Within SevenNet-0 (machine-learned potential), bismuth on the antimony site (BiSb) in GaInAsSb [P222₁, no. 17] (1 in 8) is found to have an energy of substitution of 0.40 eV.

In₂ScY₅N₂ [I4/mmm, no. 139] was studied in LDA, where its electronic density of states near the Fermi level (within about 0.4 eV) equals 0.420 states/eV per atom.

A neutral carbon interstitial defect (Cᵢ) in ScCaSe₂ [P4/nmm, no. 129] (32-atom cell) was studied in r²SCAN, where its electronic density of states near the Fermi level (within about 0.4 eV) equals 0.308 states/eV per atom.

Within r2SCAN+SOC, a neutral C interstitial in BaGa [I4/mmm] (64-atom cell) is found to have an electronic density of states near the Fermi level (within about 0.4 eV) of 0.668 states/eV per atom.

Within LDA, a two-dimensional (2D) nanosheet of Mo₂S₃Te [C2/m, no. 12] (2 layers) is found to have an orientationally averaged effective hole mass (harmonic average) of 2.606 mₑ.

the (110) Ti₃S surface [Cmcm, no. 63] (9.4 Å film) was studied in TM, where its electronic density of states near the Fermi level (within about 0.2 eV) equals 0.822 states/eV per atom.

Within rVV10, a two-dimensional (2D) nanosheet of Zr₂SeTe₃ [P3̄m1, no. 164] (1 layer) is found to have an energy of cleavage of 0.42 J m-2.

Within PBEsol, the (101̄0) Os₂U surface [P6₃/mmc, no. 194] (4.7 Å film) is found to have a γ_surf of 2.82 J m-2.

A two-dimensional (2D) nanosheet of AlCrSe₃ [P2₁/m, no. 11] (2 layers) was studied in rVV10, where its E_vac − E_VBM equals 5.71 eV.

A neutral tantalum vacancy defect (VTa) (3-fold site) in GaTa₃C₂ [P6₃/mmc, no. 194] (48-atom cell, from the pure elements) was studied in r2SCAN+SOC (remark: doubtful: it includes the strain energy of another functional's geometry), where its E_f equals 3.08 eV.

The (100) surface of Zr2Rh2Ag [P4/mbm] (11.2 Å film) was studied in r²SCAN (remark: doubtful), where its electronic density of states near the Fermi level (within about 0.2 eV) equals 0.812 states/eV per atom.

the (112̄0) NiAs-type TiSe surface (8.4 Å film) was studied in r²SCAN, where its electronic density of states near the Fermi level (within about 0.2 eV) equals 0.772 states/eV per atom.